Computed values

1. SiHI on Si-terminated MnP-type RhSi(011), axes b < a < c: RPBE//rev-vdW-DF2 (remark: the same calculation in rev-vdW-DF2 missed its lab check) E_form (ref. SiH₄(g), HI(g), H₂(g)) -1.32 eV
2. (001)-oriented polar orthorhombic Hf₀.₅Zr₀.₅O₂ (space group Pca2_1) between short-circuited tantalum-terminated TaN(111) electrodes, tFE = 6 cation layers, ordered cations, B1-TaN strained to the FE lattice, abrupt monodomain model, P vs. cubic fluorite: PBEsol with a finer k-mesh on r2SCAN+rVV10 geometries (remark: the same calculation in r2SCAN+rVV10 missed its lab check; the film is so thin that its interfaces distort its middle; an electrode reconstructed; includes any change in the interface's bonding) n-type Schottky barrier for P away from the electrode relative to P toward it -0.54 eV
3. the gas-phase dissociation SnH3(CF3)⁻ → SnH2(CF3) + H⁻: ωB97M-V//ωB97X-D3(BJ) (remark: not checked against measurements) ΔE_diss(0 K) 2.70 eV
4. HfF4 adsorbed on bare Co(0001), coverage 1.19 per nm², intact: rev-vdW-DF2 min. d(Hf–Co), adsorbate Hf to surface Co 2.94 angstrom
5. O vacancy with added N near the amorphous HfO₂/amorphous InGaZn₄O₇ interface, depth in a-InGaZn₄O₇ = 1.8 Å, relative to interface 1: HSE06 (remark: one site in one model; a metastable level; the glass itself may hold the carrier; includes a wider rearrangement of the stack; this method missed its lab check) Et − Ev (+3/+2), a-InGaZn₄O₇ 2.40 eV
6. beta-Ga₂O₃ (C2/m, no. 12), Ga-site Co, octahedral Ga site, neutral charge state, defect concentration 1 × 10²⁰ cm⁻³, lattice parameters b < c < a: HSE06 (partly with r2SCAN force constants) + T-matrix and Boltzmann transport (remark: the same calculation in r2SCAN missed its lab check) lattice thermal conductivity κ_lat in the [100] direction at room temperature 11.9 W/(m·K), b-axis lattice thermal conductivity κ_lat at room temperature 19.1 W/(m·K), phonon thermal conductivity normal to the (001) plane at room temperature 16.0 W/(m·K)
7. aqueous conversion of [Cu(C7H4O3)(H2O)4] (octahedral, doublet, ligand bound by 1 carboxyl O and 1 phenolic O) to [Cu(C7H4O3)(H2O)3] (square pyramidal, doublet, ligand bound by 1 carboxyl O and 1 phenolic O), balanced by liquid water; ligand, in any protonation state: salicylate: ωB97M-V/SMD//B3LYP-D4 with no outer waters (remark: not checked against measurements) standard Gibbs free energy change at 25 °C -5.3 kJ/mol
8. MoO₂Cl₂* + B* -> MoO₂Cl* + BCl* on Mo (110): harmonic transition-state theory on rev-vdW-DF2 (remark: this method missed its lab check on barriers) log10 of the forward rate constant in site⁻¹ s⁻¹ at 200 °C and unit coverages 2.9, log10 of the forward rate constant in site⁻¹ s⁻¹ at 300 °C and unit coverages 4.6, log10 of the forward rate constant in site⁻¹ s⁻¹ at 400 °C and unit coverages 5.9, log10(k_rev/s⁻¹) at 300 °C, per site at unit coverages 6.6
9. β-Si₃N₄, interstitial Si, spin magnetic moments of 1 and 0 μB in charge states -3 and -4, respectively, metastable in charge state -4: HISS (remark: an unsure charge correction; such barriers missed their lab check, and real ones can be far lower) ΔEb for electron capture, q = -3 (classical, from potential energy curves along the configuration coordinate) 0.03 eV, Marcus activation energy for electron capture by the defect in charge state -3 0.03 eV
10. tetragonal (P42/nmc) Hf0.5Zr0.5O2 with Si on 6.25% of the cation sites, clamped to the polar phase's (111) plane at -1% biaxial strain, in its own lowest orientation, one quasi-random Hf15Zr15Si2O64 cell: r2SCAN (remark: not checked against measurements; the tetragonal cell is distorted, and is tetragonal only on average) mean electronic dielectric constant 4.76
11. bare Ru(0001), reaction NMe2* + H* → HNMe2 (ligand's removal by adsorbed hydrogen; following HNMe2 → NMe2* + H*), 1.01 nm² cell: rev-vdW-DF2//r2SCAN+rVV10 (remark: not checked against measurements) net reaction energy to the desorbed, separated products 1.62 eV, ΔE_rxn (adsorbed products, before desorption) 0.23 eV, energy needed to release the adsorbed product into the gas phase 1.40 eV
12. Si-H bond cleavage in Si(SiH₃)₃-H (Si cluster model) by aqueous H₃PO₄, explicit solvation by 3 extra waters, 1 molar etchant, direct channel, not via an adduct: ωB97M-V/C-PCM//B3LYP-D4 (remark: this method missed its lab check) effective activation Gibbs energy at 25 °C (maximum rise above the lowest preceding minimum, reactants included) 132.9 kJ/mol, log10(k_Eyring/s⁻¹) per bond at 25 °C with 1 mol/L etchant -10.5
13. interstitial H near the interface of amorphous Al2O3 on amorphous InGa3Zn2O8, 0.6 Å into the amorphous InGa3Zn2O8 from interface 1, bonded to 1 O at charge +1, bonded to 1 Ga + 1 Zn at charge -1, Fermi level at the VBM of amorphous InGa3Zn2O8, against H2 molecules: r2SCAN (remark: one site in one model; not checked against measurements) E_f (q = +1) -2.83 eV
14. the gas-phase reaction Al(NEtMe)3 → AlH(NEtMe)2 + MeN=CHMe: PBE0-D3(BJ) (remark: not checked against measurements) ΔH_rxn at 298 K 149.5 kJ/mol, reaction entropy at 298 K and 1 bar 178 J/(mol K)
15. calcium and zirconium co-doped zinc blende GaN, 4.17 at.% Ca and 4.17 at.% Zr on the cation sublattice, zero stress, one Ga₄₄Ca₂Zr₂N₄₈ special quasirandom structure (SQS): HSE06 on r2SCAN+rVV10 geometries (remark: this method missed its lab check) computed band gap (counting any defect levels) 2.55 eV
16. clean (110) surface of NiAl, N atom (bonded to 2 C and Sn, and to Al of the surface; N-C 1.47 Å, N-Sn 2.24 Å, N-surface Al 2.08 Å) of intact adsorbed Sn(NMe2)4, coverage 1.08 × 10¹⁴ cm⁻²: PBEsol ΔSCF on r2SCAN+rVV10 geometries (remark: not checked against measurements; partly dissociated, with a bond stretched by over 18%) N 1s BE shift vs. N bonded to 2 C and Sn in Sn(NMe2)4(g) (WF of adsorbate-free surface added) 0.07 eV
17. gaseous PCl5: PBE0-D3(BJ) dipole moment of the molecule, μ 0.00 D, HOMO energy level -8.65 eV, computed E_gap (HOMO-LUMO) 5.28 eV, ZPE 23.2 kJ/mol, standard entropy S° at 298 K 364 J/(mol K), harmonic vibrational frequency of the most intense IR band 588 1/cm
18. WC (P-6m2), free-standing 1.33 nm diameter [0001] nanowire, 38 atoms per repeat, as W19C19, 300 K, current along the wire: PBEsol on rescaled r2SCAN geometries (remark: not checked against measurements; partly reconstructed from the ideal cut; functionals differ widely on its moments; the k-mesh may miscount a channel) ballistic conductance G with a rigid -0.2 eV shift of the Fermi level 11.3 G₀, ballistic conductance G with a rigid -0.1 eV shift of the Fermi level 10.5 G₀, ballistic conductance G with a rigid +0.1 eV shift of the Fermi level 11.5 G₀, ballistic conductance G with a rigid +0.2 eV shift of the Fermi level 10.5 G₀
19. adsorbate-free Ir (111) facet, Cl atom (bonded to 3 Ir of the surface) of reacted BCl3 (split into BCl2 (on Ir) and Cl (on Ir)), coverage 0.98 × 10¹⁴ cm⁻²: r2SCAN ΔSCF on r2SCAN+rVV10 geometries (remark: not checked against measurements; other products may be lower) ΔBE(Cl 2p3/2) vs. Cl bonded to B in BCl₃(g) (adsorbate-free surface work function Φ added) -2.57 eV, initial-state Cl 2p3/2 chemical shift referenced to B-bonded Cl in the free BCl₃ molecule, after adding the surface's pre-adsorption work function 1.35 eV, core-hole screening part of the Cl 2p3/2 CLS relative to Cl bonded to B in an isolated BCl₃ molecule, with the pre-adsorption surface work function added to the binding energy -3.92 eV
20. isolated slab with 6 metal-atom layers built from bulk P21/c ZrO₂ in the (010) orientation, 1 O replaced by 2 Cl apiece on each surface per 27 Å² cell: r2SCAN+rVV10 (remark: not checked against measurements) layer-averaged bond length for cation layer 1 (layer 1 outermost, both faces averaged) 2.211 angstrom, layer-averaged bond length for cation layer 2 (layer 1 outermost, both faces averaged) 2.141 angstrom, layer-averaged bond length for cation layer 3 (layer 1 outermost, both faces averaged) 2.142 angstrom
21. an isolated pair of neutral C and Kr atoms, lowest electronic state found: scalar-relativistic r2SCAN HOMO eigenvalue at an interatomic distance of 1.5 Å -4.80 eV, HOMO eigenvalue at an interatomic distance of 1.6 Å -4.90 eV, HOMO eigenvalue at an interatomic distance of 1.8 Å -5.13 eV, HOMO eigenvalue at an interatomic distance of 2 Å -5.38 eV, HOMO eigenvalue at an interatomic distance of 2.2 Å -5.63 eV, HOMO eigenvalue at an interatomic distance of 2.4 Å -5.85 eV
22. wurtzite Al0.67Sc0.33N with Mg on 8.33% of the cation sites and O on 8.33% of the anion sites, stress-free, one quasi-random Al28Sc16Mg4N44O4 cell, single domain: PBEsol (remark: the same calculation in r2SCAN+rVV10 missed its lab check) piezoelectric strain constant d33 46.7 pm/V, piezoelectric strain constant d31 -16.2 pm/V, piezoelectric strain constant d15 -2.3 pm/V, effective thin-film piezoelectric constant d33,f, clamped in plane, along c 19.81 pm/V
23. amorphous SiO2 with 4.1 OH per nm², reaction O-H* + HfCp2Me2 → O-Hf(C5H5)2Me* + CH4 (HfCp2Me2 = bis(cyclopentadienyl)dimethylhafnium) at a full inhibitor layer of (dimethylamino)trimethylsilane (bound by SiMe3(NMe2) + H* → SiC3H9* + C2H7N; 2.8 per nm²), less one molecule per cell,, 1.45 nm² cell, gas at 10 Pa: transition-state theory on r2SCAN+rVV10 (remark: not checked against measurements; one patch of a glass that a learned potential made; the slab has a lower form; with estimated vibrations) log10 of the net turnover frequency in s⁻¹ at 150 °C, neglecting competing reactions -5.6, log10 of the net turnover frequency in s⁻¹ at 250 °C, neglecting competing reactions -5.0, log10 of the net turnover frequency in s⁻¹ at 350 °C, neglecting competing reactions -4.5
24. amorphous In-Zn mixed oxide with a molar In-to-Zn ratio of 2:1, In atom (bonded to 4 O; 2.19 Å from the defect) at an O vacancy (charge +2; the missing O was bonded to 3 In; nearest metals In at 2.2 Å, In at 2.2 Å, In at 2.8 Å, In at 3.3 Å and In at 3.6 Å): LAK on r2SCAN geometries (remark: such values missed their lab check, which had only other elements; a learned potential made the glass; includes a lasting rearrangement of the glass) quadrupole coupling constant C_Q of ¹¹⁵In 356 MHz